Simulation summary

We ran HSE06 + SOC on AlGaAs (Al fraction 0.3125)/ZnSe, strained to GaAs0.625P0.375 (110) and found that its hole barrier from the first layer into the second is 0.852 eV, its calculated first layer's gap is 1.72 eV and its calculated second layer's gap is 2.34 eV.

When GaAs/ZnSeTe (Te fraction 0.25), strained to In0.3125Ga0.6875As (110) is calculated with HSE06 + SOC, the hole barrier from the first layer into the second is 0.647 eV, the calculated first layer's gap is 0.852 eV and the calculated second layer's gap is 1.90 eV.